Calculated properties

Within HSE06, CsNb(PO4)2 (C2/m) is found to have a calculated energy gap of 4.26 eV.
B2 NiAl (Pm-3m) was studied in r2SCAN, where its calculated energy gap equals 0.00 eV. Experimentally, NiAl (Pm-3m) has a band gap of 0 eV (CsCl structure, metallic, no gap).
Within HSE06, MgCdMnF6 (P-31c) is found to have a calculated energy gap of 4.38 eV.
Within HSE06, Rb3CeDy3Se8 (R-3m) (remark: 4f levels left out) is found to have a calculated energy gap of 1.95 eV.
BaSr3Cu2Co2O12 (Cmm2) was studied in HSE06, where its calculated energy gap equals 0.00 eV.
Ba2CaPd4In3 (P-4m2) was studied in r2SCAN, where its calculated energy gap equals 0.00 eV.
Within HSE06, La3PtGa5O14 (P321) is found to have a calculated energy gap of 4.17 eV.
Co2ZnGa (P4/mmm) was studied in r2SCAN, where its calculated energy gap equals 0.00 eV.
Within HSE06, FeCo2 (Cmcm) is found to have a calculated energy gap of 0.00 eV.
Within HSE06, BaSr3Pu2N6 (C2/m) is found to have a calculated energy gap of 1.53 eV.
Sr2YCu2MnO7 (Ima2) was studied in HSE06, where its calculated energy gap equals 2.17 eV.
WMoTe2Se2 (P3m1) was studied in HSE06, where its calculated energy gap equals 0.65 eV.
SnAs2Se4 (R-3m) was studied in HSE06, where its calculated energy gap equals 0.57 eV.
Within r2SCAN, MnHC2O3 (P21/c) is found to have a calculated energy gap of 1.47 eV.
Within HSE06, RbCeO(AsO4) (C2/c) is found to have a calculated energy gap of 3.95 eV.
Within r2SCAN, Mg6IrAg5 (Immm) is found to have a calculated energy gap of 0.00 eV.
Within HSE06, LiNiAsO4 (Imma) is found to have a calculated energy gap of 4.61 eV.
Cu2PdTe6 (P-31m) was studied in r²SCAN+rVV10, where its calculated energy gap equals 0.00 eV.
K9Sm3Si12O32F2 (P-1) was studied in HSE06 (remark: 4f levels left out), where its calculated energy gap equals 6.33 eV.
GdBiTe3 (R3m) was studied in HSE06, where its calculated energy gap equals 1.42 eV.
Within HSE06, SrBi15Ti12O48 (P1) is found to have a calculated energy gap of 0.77 eV.
Within HSE06, Y2BiIrO8 (Cmmm) is found to have a calculated energy gap of 2.26 eV.
BaLa2F8 (C2/m) was studied in HSE06, where its calculated energy gap equals 8.35 eV.
Within HSE06, AgScSnTe3 (Cmcm) is found to have a calculated energy gap of 0.47 eV.